Simulation summary

At the DFT (r2SCAN) level, Mo migration by the vacancy mechanism in Ni3Si (Pm-3m) (on Ni's site, paired with a vacancy of Ni) shows a Bader charge of Mo (at the transition state) of 0.65 e, a magnetic moment of Mo (at the transition state) of 0.42 μB, a relaxation volume (at the transition state) of 6.0 Å³, a shortest Mo-Ni distance (at the transition state) of 2.43 Å and a shortest Mo-Si distance (at the transition state) of 2.60 Å.